First-principles data

GGA-PBEsol run on interstitial C in a stack of amorphous HfO2 and amorphous SiO2 between TiN(001) electrodes with 1.7 more O per nm², in the electrode's outer plane at interface 1 (with the amorphous HfO2), 8.6×10¹³ per cm² (remark: one site in one model; includes a wider rearrangement of the stack; only its sign was checked against measurements) finished: shift of the electron barrier (positive if the effective work function rises) = -0.01 eV
GGA-PBEsol run on Hf on Mo's site in a stack of monoclinic HfO2(010) between Mo(110) electrodes with 5.6 more O per nm², electrode surface layer at interface 1, local coordination 9×Mo + 2×O, areal concentration 9.4×10¹³ cm⁻² (remark: one site in one model; only its sign was checked against measurements) finished: shift of the electron barrier (positive if the effective work function rises) = 0.01 eV
GGA-PBEsol run on interstitial C in a TiN(001)/m-HfO2(010)/TiN(001) stack with an excess of 3.7 O per nm², site: outer electrode plane at interface 1, sheet concentration: 9.4×10¹³/cm² (remark: one site in one model; another form of the defect shifts it differently; only its sign was checked against measurements) finished: shift of the electron barrier (positive if the effective work function rises) = 0.03 eV
HSE run on O vacancy in Ti3AlC(001)/m-HfO2(001)/Ti3AlC(001), monoclinic HfO2 region, 4.1 Å away from the last atomic plane of the electrode at interface 1, bonded to 4×Hf, 7.5×10¹³ cm⁻² (remark: one site in one model; includes a false magnetism of the electrode; only its sign was checked against measurements) finished: shift of the electron barrier (positive if the effective work function rises) = 0.01 eV